- Ni2LuB2C (I4/mmm, #139), +1.5% biaxial strain in the (001) plane: GGA-PBEsol lattice strain Δd/d0 of the (001) planes -1.479 %